formula, symmetry, case, theory, remark, result
La2Rh5B4, Fmmm, "Pt_Rh (site 1 of 3), 1 of 15 replaced", r2SCAN+rVV10, -, substitution energy 0.2 eV
Hf4CuGa, P4/mcc, "Vac_Hf[0], vs. pure elements, 24 atoms/cell", rev-vdW-DF2, doubtful: it includes the strain energy of another functional's geometry, formation energy 2.8 eV
Cd2HgZnS4, P1, "neutral S vacancy (next to 1 Cd, 2 Hg and 1 Zn), 32-atom cell, from the pure elements", hybrid DFT (HSE06), doubtful: it includes the strain energy of another functional's geometry, formation energy 1.9 eV
Co5B2Si, Fmmm, "Pt substituting for Co (3-fold site), 1 in 20", DFT (PBEsol), -, substitution energy 0.5 eV
Mg3Zr2, R-3m, "Cd_Mg (next to 9 Mg and 3 Zr), 16.7% Cd doping", DFT-LDA, -, density of states within about 0.4 eV of the Fermi level 0.743 states/eV per atom
Zr2Co6B, Fm-3m, "Fe_Co, 1 of 24 replaced", DFT (PBEsol), -, density of states within about 0.4 eV of the Fermi level 0.882 states/eV per atom; spin polarisation near the Fermi level -11.37 %; net spin moment of the cell 5.434 μB; largest spin moment on one atom 0.465 μB
ordered In0.6Al0.4P0.4As0.6, Imm2, "(100) facet, 6.2 Å thin film", PET-OMat-S+D3(BJ) (machine-learned potential), -, surface energy 0.8 J/m2
Hg2OCl, P-1, "N_O, 1 of 8 replaced", hybrid DFT (HSE06), -, calculated widest gap near the Fermi level 2.370 eV; calculated gap between filled and empty levels 2.370 eV; net spin moment of the cell 1 μB; largest spin moment on one atom 0.782 μB